First-principles data

- L12 Pt3Sn (Pm-3m), Ge substituting for Pt, 1 in 24: DFT-r2SCAN substitutional energy 1.78 eV
- Tl2CdSe2 (Pbam): DFT-PBEsol θ_D from elastic constants 106.3 K
- Cd3HgTe4 (I-42m), Bi substituting for Te, 1 in 16: optPBE-vdW (remark: doubtful: it includes the strain energy of another functional's geometry) substitutional energy 1.51 eV
- CuY5Te4 (I4/m, no. 87), (110)-oriented surface, slab thickness = 20.1 Å: DFT-HSE06 (remark: doubtful: it includes the strain energy of another functional's geometry) surface energy 0.53 J/m2
- Pt4Ni4Ga (I4/mmm): DFT-PBEsol a 7.834 Å, c lattice constant 3.760 Å, mass per unit volume 15.62 g cm⁻³, average nearest-neighbor distance 2.540 Å, shortest interatomic distance 2.513 Å
- ditantalum silicide (Ta2Si) (I4/mcm, no. 140), hafnium incorporated on the tantalum sublattice, 1/16 substitution: DFT-HSE06 substitutional energy -0.09 eV
- HgCd2Se2Te (Imm2, no. 44), (010)-oriented surface, slab thickness = 11.1 Å: mBEEF VBM depth below vacuum 5.69 eV
- GaZn2Sc3 (P-3m1, no. 164): OFR2 density of states N(E) averaged over approximately E_F ± 0.4 eV 0.674 states/eV per atom
- AlZn3Sc4 (R-3m, no. 166), neutral zinc-on-scandium antisite defect (8-fold site), periodic cell with 32 atoms: DFT-PBEsol density of states N(E) averaged over approximately E_F ± 0.4 eV 0.745 states/eV per atom
- Ni5Pt4Fe4 (P-1, no. 2), neutral iron vacancy, 26-site supercell, all Δμ = 0 relative to the elemental phases: MACE-MPA-0 (machine-learned potential) formation enthalpy 1.57 eV
- Zn3Hg2S5 (Imm2, no. 44), (100)-oriented surface, slab thickness = 3.9 Å: HISS+SOC theoretical band gap 3.43 eV
- Al2Ti3HfC2 (P3m1, no. 156), magnesium incorporated on the titanium sublattice (site 3 of 3), 1/12 substitution: r²SCAN+SOC density of states N(E) averaged over approximately E_F ± 0.4 eV 0.409 states/eV per atom
- InZn4Cu5 (P4/mmm, no. 123): DFT-HSE06 theoretical band gap 0.00 eV
- Al2AgLiS4 (I-4, no. 82), antimony incorporated on the sulfur sublattice, 1/16 substitution: SOGGA (remark: doubtful: it includes the strain energy of another functional's geometry) substitutional energy 3.26 eV
- GaPd8Ge2 (Immm, no. 71), (001)-oriented surface, slab thickness = 17.4 Å: DFT-r2SCAN density of states N(E) averaged over approximately E_F ± 0.2 eV 0.345 states/eV per atom
- MoW2TaSi8 (C2/m, no. 12): HISS density of states N(E) averaged over approximately E_F ± 0.4 eV 0.159 states/eV per atom